Simulation summary

Q: What does derived from Berry phases for the Born charges (r²SCAN+U) give for ZrWO$_4$ (P2/c, no. 13)?
A: The largest principal Born effective charge of W is 5.83 e.

Q: What does derived from Berry phases for the Born charges (r²SCAN+U) give for LuWO$_4$ (P2/c, no. 13)?
A: The largest principal Born effective charge of W is 5.94 e.

Task: estimate the derived from Berry phases for the Born charges (r²SCAN+U) result for wolframite-type manganese(II) tungstate.
Answer: largest principal Born effective charge of W 7.42 e